r2SCAN meta-GGA run on Mo3Al [Pm-3n], Al-site Ga (Ga_Al), chemical potentials bounded by the elemental phases or spontaneous vacancy formation, competing compounds not considered (remark: not checked against measurements) finished: solution energy of Ga under Mo-rich conditions, relative to bulk Ga = -0.77 eV, solution energy of Ga under Al-rich conditions, relative to bulk Ga = 0.26 eV
HSE06 hybrid DFT run on HfZrO4 [Pc], W on Hf's site, polar orthorhombic phase, Hf and Zr in alternate (001) planes, charge -2, spin 1, about C1 symmetry, nucleus: W with 6 O at 2.07 to 2.28 Å and 1 Zr at 2.87 Å, part of the defect and with the most spin (remark: transition-metal guests' couplings missed their lab check; this charge is never the stable one; much of the isotropic part may be the PAW potential's error; the PAW potential made test molecules' isotropic parts too large; the orbital term is left out, and may be large; the isotropic part lacks core polarization; in a test radical the isotropic part was over 25% off the all-electron value) finished: ¹⁸³W hyperfine tensor principal value of smallest magnitude = -142 MHz, ¹⁸³W hyperfine tensor principal value of intermediate magnitude = -158 MHz, largest-magnitude principal value of the ¹⁸³W hyperfine tensor = -165 MHz
r²SCAN+rVV10 run on bare Ir(111), band of the antisymmetric C-H stretch of CH2 bonded to C and Ir (one mode per cell) at the reacting site before the step ZnEt* → Zn* + Et* (earlier: ZnEt2 dissociates at its bond to Et), 1.0 nm² cell finished: mean bond length ⟨r⟩ of the stretching bonds = 1.095 Å
PBEsol ΔSCF on r²SCAN+rVV10 geometries run on α-cristobalite SiO2(101) surface with 4.9 single silanol groups per nm², N atom (in C7H11HfN; bonded to 2 C and Hf; accepting an H bond from O) of the adsorbed product of the step O-Hf(C5H5)(NMe2)2* + H → O-Hf(C5H5)(NMe2)* + HNMe2 (earlier: HfCp(NMe2)3 binds at O-H and loses NMe2 as HNMe2), at a coverage of 0.61/nm² (remark: not checked against measurements; the product may have lower forms) finished: core-level shift of N 1s, referenced to N bonded to 2 C and Hf in isolated HfCp(NMe2)3, mean of 3 such atoms = 0.10 eV